Computed values

We ran DFT (PBEsol) on the point defect Zn_Pt (site 5 of 7) in Pt₇Ag₅ [Cm, No. 8] (1-in-21 replacement) and found that its substitution energy E_sub is -0.94 eV.
When CsFeF₄ [Pbcm, No. 57] is calculated with HSE06 hybrid DFT (remark: not the ground state; doubtful: it includes the strain energy of another functional's geometry), the heat of formation is -2.79 eV atom⁻¹.
We ran WC on Ca3Pt4Ga2 [C2/m] (remark: doubtful) and found that its DOS within ~0.2 eV of EF is 0.468 states/eV per atom.
We ran DFT (PBEsol) on ZnCd₃SSe₂Te [Amm2, No. 38] and found that its modulus of rigidity (Hill average) is 16.91 GPa, its polycrystalline Young's modulus (Hill) is 45.74 GPa, its ω_max(Γ) of the simulation cell is 246.6 cm-1, its E_mix (ref. Cd₄SSe₂Te and Zn₄SSe₂Te, both Amm2) is 39.24 meV atom⁻¹, its Poisson's ratio νH in the Hill approximation is 0.352 and its isotropic aggregate VP is 3.660 km/s.
We ran HSE06 hybrid DFT on a neutral Cl vacancy in a sheet of LuHCl (24-atom cell) (remark: doubtful) and found that its work function Φ is 3.90 eV.
We ran ωB97X on the point defect Br_O (site 3 of 3) in double perovskite MgLa₂TiO₆ (1-in-24 replacement) (remark: doubtful: the run may have ended in a false, metastable or unconverged electronic or spin state) and found that its calculated widest band gap in the vicinity of the Fermi level is 3.547 eV and its calculated ε(lowest unoccupied) − ε(highest occupied) is 0.000 eV.
When the point defect Sn_Bi (6-fold site) in pilsenite (Bi₄Te₃) (1-in-16 replacement) is calculated with DFT-LDA (remark: doubtful: it includes the strain energy of another functional's geometry), the substitution energy E_sub is -0.06 eV.
We ran MS-PBEl on Cu₂CoRhAl₇ [C2, No. 5] (remark: doubtful: it includes the strain energy of another functional's geometry) and found that its heat of formation is -0.41 eV atom⁻¹.